According to LDA, a monoclinic InGaS$_{3}$(001) slab (space group C2/m, no. 12) (14.0-Å-thick slab) (remark: doubtful: it includes the strain energy of another functional's geometry) has a surface energy of 0.87 J m⁻².

According to PBEsol, the (001) surface of monoclinic ZrO2 (space group P21/c) (10.6 Å film) (remark: doubtful: it includes the strain energy of another functional's geometry) has a surface energy of 1.52 J m⁻². Experimentally, ZrO2 (monoclinic, P21/c) has a mean surface energy of 1.9 J/m² (surface enthalpy, derived from experimental data).

At the r2SCAN level, the (100) surface of RuNiSi4 (space group C2/m) (12.5 Å film) (remark: doubtful: it includes the strain energy of another functional's geometry) shows a surface energy of 1.33 J m⁻².

At the r2SCAN+rVV10 level, the (010) surface of NbAl (space group Cmmm) (6.4 Å film) (remark: doubtful: it includes the strain energy of another functional's geometry) shows a surface energy of 2.07 J m⁻².

At the PET-OMat-S (machine-learned potential) level, an orthorhombic PtPdSi$_{2}$(100) slab (space group Pmn2$_{1}$, no. 31) (7.1-Å-thick slab) shows a surface energy of 1.31 J m⁻².

According to r2SCAN, the (11-20) surface of InGaN2 (space group R-3m) (9.4 Å film) has a surface energy of 1.59 J m⁻².

According to PET-OMat-S (machine-learned potential), a B2 CoAl(110) slab (space group Pm$\bar{3}$m, no. 221) (7.9-Å-thick slab) has a surface energy of 2.10 J m⁻².

According to PBEsol, a tetragonal GaBi(100) slab (space group P4/nmm, no. 129) (4.7-Å-thick slab) (remark: doubtful: it includes the strain energy of another functional's geometry) has a surface energy of 0.49 J m⁻².

According to MACE-MPA-0 (machine-learned potential), a tetragonal ordered HgSe$_{0.8}$Te$_{0.2}$(100) slab (space group I$\bar{4}$m2, no. 119) (4.4-Å-thick slab) has a surface energy of 0.08 J m⁻².

According to WC, the (100) surface of Ni2GeSi (space group Pmn21) (10.2 Å film) (remark: doubtful: it includes the strain energy of another functional's geometry) has a surface energy of 1.82 J m⁻².

According to PET-OMat-S (machine-learned potential), an orthorhombic NiSi(010) slab (space group Pmmn, no. 59) (9.8-Å-thick slab) has a surface energy of 1.66 J m⁻².

According to MACE-MPA-0 (machine-learned potential), the (001) surface of Ti2Pd3 (space group Cmcm) (9.3 Å film) has a surface energy of 1.43 J m⁻².